Calculated properties

Compound	Symmetry	Functional	avg. spin mag. moment per Cr (own + induced) [μ_B]
Ga₂AlCrS₆	C2/c	r²SCAN	3